DFT results

Compound & Case & Method & Remark & N_contacts/A for O(film)–V(electrode) [per nm²] & Shortest O(film)–V(electrode) distance [Å] & Average contact length d_avg from oxygen in the film to vanadium in the electrode [Å] & N_contacts/A for Zr(film)–V(electrode) [per nm²] & Shortest Zr(film)–V(electrode) distance [Å] & Average contact length d_avg from zirconium in the film to vanadium in the electrode [Å] \\
\hline
a shorted capacitor of polar (Pca21) Hf0.5Zr0.5O2 (001) between V(110) electrodes & 8 cation planes thick, ordered alloy, bcc V strained to fit the film, abrupt single-domain model, polarization counted from cubic fluorite, at the interface that the polarization points away from & r2SCAN+rVV10 & not checked against measurements & 22.7 & 1.97 & 2.07 & 16.4 & 2.74 & 3.42 \\